First-principles data

Crystal & Space group & Case & Theory & Remark & Result \\
\hline
3C-SiC & F-43m & Ba on C's site, charge +4, no free-carrier scattering, 1e20 defects/cm³ & PBEsol (partly with r2SCAN force constants) + T-matrix and Boltzmann transport & the same calculation in r2SCAN missed its lab check on dopants that give free carriers; from a small supercell, whose images affect the defect strongly & mean phonon-defect scattering rate from the mass change alone (2 THz) 2.2 ns⁻¹; mean phonon-defect scattering rate from the mass change alone (3 THz) 22 ns⁻¹; mean phonon-defect scattering rate from the mass change alone (4 THz) 250 ns⁻¹; mean phonon-defect scattering rate from the mass change alone (6 THz) 170 ns⁻¹; mean phonon-defect scattering rate from the mass change alone (8 THz) 72 ns⁻¹; mean phonon-defect scattering rate from the mass change alone (12 THz) 90 ns⁻¹ \\
CCN adsorbate on Ru(10$\bar{1}$5) & - & - & optB88-vdW//rev-vdW-DF2 & the same calculation in rev-vdW-DF2 missed its lab check & formation energy (against CH4(g), NH3(g) and H2(g)) 2.62 eV \\
tetragonal (P42/nmc) ZrO2 with Y on 6.25% of the cation sites and compensating vacancies on 1.56% of the O sites & - & clamped to the polar phase's (001) plane at +2% biaxial strain, in its own lowest orientation, one quasi-random Zr30Y2O63 cell & r2SCAN+rVV10 & this method missed its lab check; the tetragonal cell is distorted, and is tetragonal only on average & energy relative to the polar Pca21 film 9.7 meV per formula unit \\
methyl-functionalized amorphous SiO$_{2}$ (model of SiOCH) with 2.8 Si-CH$_{3}$/nm² and 1.4 OH/nm² & - & RuO4 adsorbed on a full inhibitor layer of (dimethylamino)trimethylsilane (bound by SiMe3(NMe2) + H* → SiC3H9* + C2H7N; 0.7 per nm²), slab cell with a surface area of 1.45 nm² & transition-state theory on HSE06-D3(BJ)//r2SCAN+rVV10 & not checked against measurements; one patch of a glass that a learned potential made; the slab may have a lower form; with estimated vibrations & Arrhenius activation energy of molecular desorption (250 °C) 0.57 eV; log10 of the rate constant of molecular desorption in s⁻¹ (150 °C) 8.5; log10 of the rate constant of molecular desorption in s⁻¹ (250 °C) 9.9; log10 of the rate constant of molecular desorption in s⁻¹ (350 °C) 10.7 \\
gaseous CrF5 & - & name: chromium pentafluoride & ωB97M-V//ωB97X-D3(BJ) & a ground state's spin is unsure; spin-contaminated & change in the cation's energy on relaxing from the neutral's geometry (the cation is in loosely held pieces) -0.16 eV \\
oxygen vacancy near the interface of silicon (110) with SiO$_{2}$ & - & distance to interface 2 = 0.6 Å, in a-SiO$_{2}$, Si coordination number 2 & HSE & one site in one model & net spin moment (charge state +1) 1 μB; shortest distance across the vacancy, Si-Si (charge state +1) 4.36 Å; largest Hirshfeld spin of one atom, on Si (charge state +1) 0.55 μB \\
gaseous Cu(acac)(CNMe) & - & name: (acetylacetonato)(methyl isocyanide)copper & binary-encounter-Bethe (BEB) theory on Hartree-Fock orbitals with an ωB97M-V threshold & not checked against measurements; its ionization threshold is unsure; Hartree-Fock's electronic state may differ from DFT's & peak total electron-impact ionization cross section 22.5 Å²; electron energy at the peak of the ionization cross section 90 eV \\
isolated neutral Se–Nb diatomic system & - & most stable electronic state found & scalar-relativistic r2SCAN & - & energy of the next electron configuration found above the lowest (0.3 Å apart) 0.72 eV; energy of the next electron configuration found above the lowest (0.4 Å apart) 0.72 eV; energy of the next electron configuration found above the lowest (0.45 Å apart) 0.59 eV; energy of the next electron configuration found above the lowest (0.5 Å apart) 0.40 eV; energy of the next electron configuration found above the lowest (1.1 Å apart) 0.62 eV; energy of the next electron configuration found above the lowest (1.2 Å apart) 0.13 eV \\